compound & case & method & remark & E$_{bind}$ (E$_F$ at Si VBM, relative to interstitial H at 8.4 Å depth in Si, positive = bound) [eV] & E$_b$ (relative to H_i at 8.4 Å depth in Si, E$_F$ = E$_V$ + E$_g$/2 of Si, positive if bound) [eV] & E$_{bind}$ w.r.t. interstitial H lying 8.4 Å into the Si (ε$_F$ = E$_{CBM}$ of Si, positive if exothermic) [eV] \\
\hline
P_Si–H complex near the Si(001)/Si$_2$N$_2$O interface & 3.5 Å into the Si from interface 1 & r2SCAN & one site in one model; includes a wider rearrangement of the stack; an unsure charge correction; not checked against measurements & 2.06 & 2.06 & 2.09 \\